r2SCAN gives LaRu4P4 (P4/mmm) an average La Bader charge of 1.63 e, an average Ru Bader charge of -0.07 e and an average P Bader charge of -0.34 e. r2SCAN gives CaMg8Rh4 (I4/mmm) an EFG Vzz (Ca) of 0.91 ×10²¹ V/m², an electric field gradient asymmetry η at the calcium nucleus of 0.00, a magnitude of e²qQ/h at the Ca site of 0.894 MHz, a highest Ca NQR frequency of 0.192 MHz, an EFG Vzz (Rh) of -15.6 ×10²¹ V/m² and an electric field gradient asymmetry η at the rhodium nucleus of 0.05. r2SCAN gives V2Rh2Au (P4/mbm) a formation enthalpy of -0.3 eV/atom. r2SCAN predicts that Sr2IrNbO6 (Fm-3m) has a convex hull distance ΔE_hull of 13 meV atom⁻¹, a cohesive energy of 6.03 eV/atom, a ρ of 7.28 g/cm^3 and a DFT+SOC formation energy of -2.615 eV/atom. r2SCAN gives CoSn4 (P3_121) an average Co Bader charge of -0.43 e and an average Sn Bader charge of 0.11 e. r2SCAN predicts that Ca5AuSi2 (I4/mcm) has a R at λ = 450 nm of 49 %, a R at λ = 550 nm of 41 %, a R at λ = 633 nm of 40 % and a R at λ = 650 nm of 41 %. r2SCAN gives BaAgGe2 (Cmcm) an average Ba Bader charge of 1.28 e, an average Ag Bader charge of -0.39 e and an average Ge Bader charge of -0.44 e. HSE06 gives CmV(PO4)2 (C2) a computed direct gap Eg^dir of 3.47 eV and a computed band gap in the presence of spin-orbit coupling of 3.47 eV. r2SCAN gives CaMgIn4S8 (R3m) an ab-plane effective electron mass of 0.16 m₀ and an effective electron mass in the c direction of 0.15 m₀. r²SCAN+rVV10 shifted to the HSE06 gap gives KGeSe3 (P-1) a static refractive index n(0) of 2.54, an electronic contribution to the dielectric constant of 6.47, a n(589 nm) of 2.91, a long-wavelength birefringence of 0.510, a Δn(589 nm) of 0.834 and a threshold energy for direct absorption of 1 per micrometer of 2.36 eV. r2SCAN gives Li3GaGeO5 (Pna2_1) a VB1–VB2 splitting of 0.00 eV. r2SCAN gives La2IrInC (P4/mmm) a nearest-neighbour bond length d(Ir–C) of 1.94 Å, a nearest-neighbour bond length d(La–C) of 2.75 Å and a nearest-neighbour bond length d(La–In) of 3.37 Å. r2SCAN gives Pd8Al2Ge (C2/m) a stiffness matrix element C44 of 51.2 GPa, a stiffness matrix element C55 of 27.7 GPa, a stiffness matrix element C66 of 44.7 GPa, a stiffness matrix element C15 of -17.4 GPa, a stiffness matrix element C25 of 11.2 GPa and a stiffness matrix element C35 of 2.7 GPa. r2SCAN gives Zr3TiIn (Cmcm) a CIE 1976 lightness of 80, an a* value of 0.00, a b* coordinate in CIELAB colour space of 4 and a CIE 1976 a,b chroma of 4. HSE06 predicts that CaCo2(P2O7)2 (P1) has a computed direct gap Eg^dir of 2.51 eV. r2SCAN predicts that Y2Ni3B6 (Cmmm) has an interband contribution to ε2 at 0.5 eV of 49, an interband contribution to ε2 at 0.75 eV of 35, an interband contribution to ε2 at 1 eV of 35, an interband contribution to ε2 at 1.25 eV of 35, an interband contribution to ε2 at 1.5 eV of 29 and an interband contribution to ε2 at 2 eV of 17.